First-principles data

Crystal & Space group & System & Method & Result \\
\hline
tetragonal AlKTe2 & P4_2/m & +1.5% isotropic strain within the (001) plane & M08-SO & computed energy gap 4.30 eV \\
NaLiRaSnS4 & I-4 & - & HSE06 hybrid DFT & formation energy -1.31 eV/atom \\
monoclinic Al2In3PSb4 & C2 & -1.5% isotropic strain within the (001) plane & r2SCAN meta-GGA & computed energy gap 0.99 eV \\
Si3GeSn2 & P3m1 & -3% biaxial strain in the (0001) plane & r2SCAN meta-GGA & cell volume per atom 23.8 Å^3/atom \\
Sb2Sc2Se3Te3 & R3m & -1.5% biaxial strain in the (0001) plane & rev-vdW-DF2 & elastic strain energy 3.777 meV atom⁻¹; mean in-plane stress σ_∥ (positive = tensile) -1.419 GPa \\
trigonal MgSr2Te3 & P-3m1 & - & DFT-LDA & computed energy gap 1.46 eV \\
monoclinic NiPt2Fe & P2/m & - & EAM (force field) & lowest zone-centre optic mode frequency (negative when imaginary) 64.77 cm-1 \\
RbCrSe2 & R-3m & on the lattice of CsCrSe2 & WC & magnetic moment 0.75 μB/atom \\